Al4B3P3As4 (R3m), neutral As vacancy (site 3 of 4), 56-atom cell
functional: r²SCAN
total spin magnetic moment of the cell: 1 Bohr magnetons
maximum local spin moment: 0.376 Bohr magnetons

epsilon-FeSi (P213), Ni substituting for Fe, 1 in 16
functional: r²SCAN
remark: doubtful: the moment doesn't fit the electron count, so bands are partly filled on this k-mesh
total spin magnetic moment of the cell: 15.56 Bohr magnetons
maximum local spin moment: 1.438 Bohr magnetons